Simulation summary

TaRe$_{2}$ [P6$_{3}$/mmc] was studied in r2SCAN, where its calculated bandgap energy equals 0.00 eV.
Within r2SCAN+U, Co2TeO6 [P2] is found to have a V/N of 9.7 Å³/atom.
Within r2SCAN, Na2Ir3Pt3B4 [P6/mmm] is found to have an E$_{form}$ of -0.36 eV/atom.
LaN [P6$_{3}$/mmc] was studied in PBE, where its density equals 5.88 g/cc, its energy relative to the most stable decomposition products equals 34 meV per atom and its energy of cohesion equals 6.01 eV/atom. Experiment gives LaN (Fm-3m) a cohesive energy of 1205 kJ/mol (heats of formation). Experiment gives LaN (cubic, Fm-3m) a density of 6.85 g/cm³ (theoretical density).
La$_{2}$Ac$_{2}$N$_{2}$Te$_{3}$ [C2/m] was studied in r2SCANh, where its calculated bandgap energy equals 1.82 eV.
LiNiF$_{3}$ [Pnma] was studied in r2SCAN, where its density equals 4.12 g/cc and its energy of cohesion equals 4.37 eV/atom.
Within DD-r2SCANH with spin-orbit coupling, perovskite CsCaF$_{3}$ is found to have a calculated bandgap energy of 12.29 eV.
TcCoB$_{2}$ [Pnma] was studied in r2SCAN, where its max. atomic moment equals 0.53 μ_B, its μ$_{0M}$ equals 0.00 T, its abs(P(E$_{F}$)) equals 0.0 % and its E(lowest non-FM order) − E(FM) equals -12 meV per magnetic atom.
LiAlF$_{4}$ [P2$_{1}$/c] was studied in HSE06, where its calculated smallest valence-to-conduction band separation at the same k-point equals 10.20 eV.
YNiIn [P-62m] was studied in r2SCAN, where its bulk elastic modulus equals 93 GPa.
Within r2SCAN, NiRuAl$_{2}$ [Fm-3m] is found to have a V/N of 12.5 Å³/atom.
Within r2SCAN, LiLuW$_{2}$O$_{8}$ [Cmm2] (no spin) is found to have an E$_{form}$ of -2.66 eV/atom.
Co$_{2}$PdPt$_{4}$Cu [P4mm] was studied in r2SCAN (remark: the magnetic order is undecided), where its max. atomic moment equals 2.25 μ_B, its μ$_{0M}$ equals 0.59 T, its abs(P(E$_{F}$)) equals 49 % and its E(lowest non-FM order) − E(FM) equals 3 meV per magnetic atom.
TaRuOs [Pnma] was studied in PBE, where its density equals 16.93 g/cc, its energy of cohesion equals 7.97 eV/atom and its electronic DOS g(E$_{F}$) equals 0.70 per eV per atom.
Within DD-r2SCANH with spin-orbit coupling, Cs$_{2}$CuRhBr$_{6}$ [Fm-3m] is found to have a calculated bandgap energy of 0.84 eV.
Cs$_{2}$SiAs$_{2}$ [Ibam] was studied in HSE06, where its calculated smallest valence-to-conduction band separation at the same k-point equals 2.23 eV.